vdW-DF3-opt2 gives C14 Os₂Y (space group P6₃/mmc, no. 194) a magnetic moment of 0.00 μB/atom.